DFT results

HISS predicts that Al replacing In near the interface of an amorphous Al₂O₃ layer on amorphous In₃GaZn₂O₈ (at a depth of 0.1 Å in amorphous Al₂O₃ from interface 1) (remark: one site in one model; a metastable level in HSE06; the same calculation in HSE06 missed its lab check) has a thermodynamic charge-state transition energy (+2/+1) measured from the valence band top of amorphous In₃GaZn₂O₈ of 1.81 eV and a thermodynamic charge-state transition energy (+1/0) measured from the valence band top of amorphous In₃GaZn₂O₈ of 1.20 eV.
HISS gives V_In defect in the interface region of a-HfO₂ on a-In₃GaZn₂O₈ (at a depth of 3.2 Å in amorphous In₃GaZn₂O₈ from interface 1) (remark: one site in one model; a metastable level in HSE06; the glass itself may hold the carrier; the same calculation in HSE06 missed its lab check) a thermodynamic charge-state transition energy (-1/-2) measured from the valence band top of amorphous In₃GaZn₂O₈ of 2.72 eV.